First-principles data

compound	system	functional	remark	result
one additional S atom incorporated in an amorphous Ti42Si8N50 matrix	averaged over the simulated samples	DFT-r2SCAN	not checked against measurements; a cell of the glass isn't fully settled; the settled glass's own saddles weren't calculated, which makes the barrier unsure; a learned potential made the glass	zero-point correction to the activation energy of permeation (from triplet S2 gas) 0.02 eV
one additional O atom incorporated in an amorphous NbN matrix	averaged over the simulated samples	DFT-r2SCAN	not checked against measurements; a cell of the glass isn't fully settled; the settled glass's own saddles weren't calculated, which makes the barrier unsure; a learned potential made the glass	zero-point correction to the activation energy of permeation (from triplet O2 gas) 0.02 eV